{"formula": "monoclinic PbBiO(AsO4)", "sg": "C2/m, no. 12", "xc": "r2SCAN", "ΔEf [eV atom⁻¹]": -1.42}
{"formula": "Li8MgGe", "sg": "Pmm2", "xc": "PBE", "ΔEf [eV atom⁻¹]": -0.14}